First-principles data

r2SCAN+rVV10 run on CrSbSe4 in No. 12 finished: mean net atomic charge of Cr from Bader analysis = 1.25 e, mean net atomic charge of Sb from Bader analysis = 1.23 e, mean net atomic charge of Se from Bader analysis = -0.62 e
r2SCAN+U run on Mn2FeV3(PO4)6 in P1 finished: net spin moment = 0.00 μ_B/atom
HSE06 run on K2CsB4PO10 in No. 2 finished: computed E_g^dir = 6.70 eV, computed energy gap including spin-orbit interaction = 6.68 eV
r²SCAN run on caesium metaborate (CsBO2) in No. 167 finished: effective mass of conduction electrons within the a–b plane = 0.61 m_0, electron effective mass along c = 0.44 m_0
r²SCAN run on Zn6AuAg2 in No. 15 finished: DOS(E_F) = 0.25 per eV per atom
r²SCAN run on NdAuSn in P63/mmc finished: ρλ figure of merit along the worst transport axis = 82.2 ×10⁻¹⁶ Ω m²
r²SCAN run on Cu2ZnInS4 in I-42m (remark: metallic, and in good metals electrons carry most of the heat) finished: Pugh's ductility index (B/G) = 2.94, longitudinal sound velocity = 4.98 km/s, transverse speed of sound = 2.41 km/s, average elastic wave velocity v_m = 2.71 km/s, Debye characteristic temperature = 298 K, κ_min = 0.74 W/m-K
r2SCAN+U shifted to the HSE06 gap run on LiBiMnF6 in P-31c finished: threshold energy for direct absorption of 1 per micrometer = 5.08 eV, computed optical absorption onset relative to E_g = 0.21 eV, threshold energy for direct absorption of 10 per micrometer = 5.38 eV, α_dir(589 nm) = 0.00 per μm, photovoltaic efficiency limit of a 0.5 μm film from direct optical transitions = 0.0 %
r²SCAN run on FeMoP in No. 189 finished: 4d-projected local density of states at the Fermi level per eV per molybdenum atom = 1.10, 3d-projected local density of states at the Fermi level per eV per iron atom = 0.91, 3p-projected local density of states at the Fermi level per eV per phosphorus atom = 0.069
r²SCAN run on GaNi2FeN in No. 123 finished: net spin moment = 0.44 μ_B/atom
r2SCAN+rVV10 run on ordered Rb0.5Na0.5NpBr4 in No. 2 finished: effective DOS N_v (T = 300 K) = 1.7e+20 cm⁻³, energy separation to the next valence band of the same spin = 0.03 eV, energy distance to the opposite-spin VBM = 1.85 eV
r²SCAN run on MnLaBaN4 in No. 11 finished: Ba 5p electron count per atom (filled states) = 5.9, centre of gravity of the occupied Ba 5p states with respect to the top of the valence band = -11.66 eV, La 5d electron count per atom (filled states) = 1.4, centre of gravity of the occupied La 5d states with respect to the top of the valence band = -2.36 eV, La 4f electron count per atom (filled states) = 0.2, centre of gravity of the occupied La 4f states with respect to the top of the valence band = -1.26 eV
r²SCAN run on CrW4Ta in No. 123 finished: DOS(E_F) = 0.42 per eV per atom
r2SCAN+rVV10 run on LaRbCs2Br6 in No. 14 finished: valence-band separation E_v1 − E_v2 = 0.00 eV
r2SCAN+rVV10 run on Ca3Fr4Cl10 in No. 139 finished: distance between the nearest calcium and chlorine atoms = 2.69 Å, distance between the nearest francium and chlorine atoms = 3.49 Å
r2SCAN with spin–orbit coupling run on RhMnV6 in No. 38 finished: MAE/V = 0.043 MJ/m³, magnetocrystalline anisotropy (MCA) = 0.028 meV per magnetic atom
r2SCAN+rVV10 run on Hg3AgCl8 in No. 2 finished: distance between the nearest mercury and chlorine atoms = 2.36 Å, distance between the nearest silver and chlorine atoms = 2.47 Å
r²SCAN run on Ag3SbS4 in No. 31 finished: centre of gravity of the occupied S 3p states with respect to the top of the valence band = -3.14 eV
r2SCAN+U shifted to the HSE06 gap run on SrMn(PO4)2 in P-3 finished: ordinary-ray index of refraction at a wavelength of 589 nm = 2.00, refractive index for 589 nm light polarised parallel to the c-axis = 2.05
r²SCAN run on InMnCu2S4 in No. 121 finished: distance between the nearest copper and sulfur atoms = 2.29 Å, distance between the nearest manganese and sulfur atoms = 2.36 Å, distance between the nearest indium and sulfur atoms = 2.48 Å
r²SCAN run on AgMg2Ba in No. 160 finished: formation energy from the elements = -0.12 eV/atom
r²SCAN run on barium aluminum silicate (BaAl2Si2O8) in No. 164 finished: average electron effective mass = 0.58 m_0
HSE06 run on C14H10CuN6O4 in Cc finished: computed E_g^dir = 3.91 eV
r²SCAN run on Zn2AgSc3 in No. 123 finished: DOS(E_F) = 0.71 per eV per atom